Simulation summary

- monoclinic Al4In2NP5 (Cm), -0.75% uniaxial deformation along [100]: r²SCAN energy relative to the unstrained structure 0.488 meV/atom, uniaxial stress (tension positive) -0.984 GPa
- trigonal Ga2PAs (P3m1), (10-10) biaxial strain, ε = -1%: GGA-PBEsol energy relative to the unstrained structure 2.449 meV/atom, half-trace of the in-plane stress tensor (compression negative) -1.734 GPa
- rhombohedral NbLi2AsO6 (R3), -1.5% uniaxial deformation along [0001]: GGA-PBEsol energy relative to the unstrained structure 1.077 meV/atom, uniaxial stress (tension positive) -1.862 GPa
- monoclinic lithium gold copper germanide (Li4Au3Cu3Ge2) (Cm), ε_biax = +3.6% in the (010) plane, all other strains zero: GGA-PBE (remark: doubtful) energy relative to the unstrained structure 19.21 meV/atom
- cubic cobalt aluminum oxide (CoAl2O4) (Fd-3m), (001) biaxial strain, ε = +3.6%: rigid-ion Morse (force field) energy relative to the unstrained structure 14.40 meV/atom, half-trace of the in-plane stress tensor (compression negative) 6.540 GPa
- trigonal ZnCdSSe (P3m1), ε_biax = -2.25% in the (0001) plane, all other strains zero: LDA energy relative to the unstrained structure 11.37 meV/atom, half-trace of the in-plane stress tensor (compression negative) -3.575 GPa
- monoclinic GaInSc2Y4N8 (Cm), (001) biaxial strain, ε = -2.4%: CHGNet 0.3.0 (machine-learned potential) energy relative to the unstrained structure 11.66 meV/atom, half-trace of the in-plane stress tensor (compression negative) -6.143 GPa
- orthorhombic PdLi2P2O7 (Imma), +1.5% uniaxial deformation along [100]: GGA-PBE energy relative to the unstrained structure 0.133 meV/atom, uniaxial stress (tension positive) 0.369 GPa
- monoclinic magnesium zinc oxide (MgZnO2) (Cm), +3% uniaxial deformation along [001]: rigid-ion Morse (force field) energy relative to the unstrained structure 3.421 meV/atom, uniaxial stress (tension positive) 3.166 GPa
- rhombohedral hafnium vanadium nitride (Hf3V2N5) (R-3m), +2% uniaxial deformation along [0001]: MACE-MPA-0 (machine-learned potential) energy relative to the unstrained structure 3.181 meV/atom, uniaxial stress (tension positive) 4.656 GPa
- Pt2NiAg2Cu7 (Pmmm), -2.4% biaxial strain in the (001) plane: EAM (force field) energy relative to the unstrained structure 5.467 meV/atom, half-trace of the in-plane stress tensor (compression negative) -3.109 GPa
- K2SeBr6 (Fm-3m), +2.25% biaxial strain in the (001) plane, other dimensions held: GGA-PBEsol energy relative to the unstrained structure 2.688 meV/atom, half-trace of the in-plane stress tensor (compression negative) 0.636 GPa
- rhombohedral scandium aluminum oxide (ScAlO3) (R32), -2.4% uniaxial deformation along [0001]: rigid-ion Morse (force field) energy relative to the unstrained structure 5.304 meV/atom, uniaxial stress (tension positive) -6.927 GPa
- rhombohedral SnGeSi8 (R3m), (0001) biaxial strain, ε = +0.75%: GFN1-xTB (tight binding) energy relative to the unstrained structure 1.238 meV/atom, half-trace of the in-plane stress tensor (compression negative) 1.147 GPa
- rhombohedral intermetallic NiAl (R-3m), (0001) biaxial strain, ε = +1.6%: PET-OMat-S (machine-learned potential) energy relative to the unstrained structure 4.588 meV/atom, half-trace of the in-plane stress tensor (compression negative) 3.547 GPa
- hexagonal zirconium silver germanide (Zr3Ag4Ge2) (P-62m), (0001) biaxial strain, ε = -2%: PET-OMat-S (machine-learned potential) energy relative to the unstrained structure 4.984 meV/atom, half-trace of the in-plane stress tensor (compression negative) -2.203 GPa
- VGe2As, sheet, strained -0.5% along both in-plane axes: MACE-MPA-0 (machine-learned potential) energy relative to the unstrained structure 0.221 meV/atom, mean in-plane stress (σ_xx + σ_yy)/2 (negative in compression) -0.229 N/m
- hcp Ir, ε_biax = +3% in the (11-20) plane, all other strains zero: MACE-MPA-0 (machine-learned potential) energy relative to the unstrained structure 61.74 meV/atom, half-trace of the in-plane stress tensor (compression negative) 20.94 GPa
- tetragonal strontium titanium tin oxide (Sr3Ti2SnO9) (P4/mmm), -0.8% uniaxial deformation along [001]: GGA-PBEsol energy relative to the unstrained structure 0.810 meV/atom, uniaxial stress (tension positive) -2.422 GPa
- Ga3AlO6 (Cm), +2% uniaxial strain along [001]: LDA energy relative to the unstrained structure 2.889 meV/atom, uniaxial stress (tension positive) 4.634 GPa
- tetragonal cadmium zinc selenide (CdZn4Se5) (I-4m2), +2.25% shear, axes [110] and [001]: Stillinger-Weber (force field) energy relative to the unstrained structure 1.139 meV/atom, stress in shear 0.712 GPa
- orthorhombic Ga4P2AsSb (Amm2), +1.5% uniaxial deformation along [100]: r²SCAN energy relative to the unstrained structure 1.880 meV/atom, uniaxial stress (tension positive) 1.755 GPa
- L1₁-ordered CuPt, +2% uniaxial deformation along [0001]: MEAM (force field) energy relative to the unstrained structure 2.217 meV/atom, uniaxial stress (tension positive) 2.557 GPa
- orthorhombic intermetallic CoFe (Amm2), (100) biaxial strain, ε = -2.4%: EAM (force field) energy relative to the unstrained structure 16.03 meV/atom, half-trace of the in-plane stress tensor (compression negative) -9.982 GPa
- CdZnSe2 (R3m), -1% biaxial strain in the (0001) plane: PET-OMAD-S+D3(BJ) (machine-learned potential) energy relative to the unstrained structure 1.521 meV/atom, half-trace of the in-plane stress tensor (compression negative) -1.010 GPa
- monoclinic intermetallic AgCu4 (C2/m), (100) biaxial strain, ε = +2%: MACE-MPA-0 (machine-learned potential) energy relative to the unstrained structure 2.110 meV/atom, half-trace of the in-plane stress tensor (compression negative) 1.021 GPa
- orthorhombic Cd2SeS (Pmn2_1), (001) biaxial strain, ε = +0.5%: MACE-MPA-0 (machine-learned potential) energy relative to the unstrained structure 0.149 meV/atom, half-trace of the in-plane stress tensor (compression negative) 0.168 GPa
- trigonal hafnium molybdenum nitride (HfMoN2) (P-3m1), (10-10) biaxial strain, ε = -1.6%: PET-OMat-S (machine-learned potential) energy relative to the unstrained structure 10.10 meV/atom, half-trace of the in-plane stress tensor (compression negative) -9.258 GPa
- trigonal Tl2As2SnS6 (P-3), ε_biax = +2.4% in the (0001) plane, all other strains zero: r²SCAN energy relative to the unstrained structure 10.48 meV/atom, half-trace of the in-plane stress tensor (compression negative) 2.634 GPa
- ZrO2 (P42/nmc), -2.4% biaxial strain in the (110) plane: rigid-ion Morse (force field) (remark: doubtful) energy relative to the unstrained structure 31.28 meV/atom, half-trace of the in-plane stress tensor (compression negative) -19.76 GPa
- GaB4P5 (Cm), +2.4% shear strain between [001] and [010]: PET-MAD-S 1.6 (machine-learned potential) energy relative to the unstrained structure 2.557 meV/atom, stress in shear 2.650 GPa
- TiCo6Ge6 (P6/mmm), -4.5% biaxial strain in the (0001) plane, other dimensions held: MACE-MPA-0 (machine-learned potential) energy relative to the unstrained structure 79.38 meV/atom, half-trace of the in-plane stress tensor (compression negative) -23.56 GPa